Simulation summary

Within r2SCANh, ordered PbHgS1.75Se0.25 (P3m1, #156) is found to have a calculated bandgap energy of 0.7 eV.

Hf2Cu2GaSiAs2 (P-4m2, #115) was studied in r2SCAN+SOC, where its calculated bandgap energy equals 0.0 eV.